DFT results

r²SCAN run on InGaZnO4 (amorphous), O atom (neighbours Ga at 1.84 Å (which has 3 O), Zn at 1.97 Å (4 O), In at 2.15 Å (4 O); 2.6 Å from the defect) at an O vacancy holding one H (charge 0; as H on metal; the missing O was bonded to 1 Ga and 2 Zn; nearest metals Ga at 1.7 Å, Zn at 2.1 Å, In at 2.6 Å, Zn at 3.0 Å and Zn at 3.4 Å) (remark: not checked against measurements; a learned potential made the glass; this form is never the stable one in HSE06) finished: isotropic ¹⁷O hyperfine coupling = -77.0 MHz, principal ¹⁷O hyperfine value (smallest in size) = -60.0 MHz, principal ¹⁷O hyperfine value (middle in size) = -60.0 MHz, principal ¹⁷O hyperfine value (largest in size) = -111 MHz
r2SCAN+rVV10 run on EtOH adsorbed on dried amorphous SiO2, with strained, exposed Si and 1.4 free OH per nm², coverage 0.69 per nm², intact (remark: one small patch, and a learned potential made the glass; the surface is metastable, as it has a lower form) finished: shortest bond from adsorbate O to surface Si = 1.83 Å, largest change in C-O bond length on adsorption = 0.050 Å, largest change in C-H bond length on adsorption = -0.012 Å, largest change in O-H bond length on adsorption = 0.011 Å